compound; theory; shortest interatomic distance to Au at the top of the lowest hopping barrier [Å]; vertical distance above the clean surface's outermost atom at the saddle of the minimum-barrier hop [Å]; q_Bader(TS), lowest-barrier hop [e]; absolute Hirshfeld spin moment of the adatom at the saddle point of the easiest hop [μB]
one adsorbed Mo atom on an Au(111) substrate; r2SCAN+rVV10; 2.67; 2.03; 0.69; 4.19